At the PBE0-D3(BJ)/SMD//B3LYP-D4 level, OH⁻/N(CH3)4⁺ attack on the Si–N bond of Si(OSiH3)2(NH2)–NHSiH3 (SiON cluster model) in water (associative mechanism, 3 additional explicit waters, preformed etchant complex at 1 mol/L) (remark: this method missed its lab check; probably overstates the barrier, as another protonated group would leave first; ωB97M-V's Si-N barriers are far below those from measured etch rates) shows a Gibbs free energy barrier at 25 °C (largest rise from the reactants or any preceding minimum, including off-path minima) of 46.4 kJ mol⁻¹ and a log10 k (Eyring, per bond, k in s⁻¹, 25 °C, 1 M preassociated etchant) of 4.7. At the DFT-HSE06 level, V_O–N complex near the a-HfO2/a-SiO2 interface (1.2 angstroms inside the HfO2 (amorphous) from interface 1) (remark: one site in one model; a nearby site is lower; a lower state of another sort isn't counted; a lower structure may be missing; not checked against measurements) shows an Eb(N) at EF = midgap of a-HfO2 (vs. free N atom, Eb > 0 means bound) of 4.60 eV.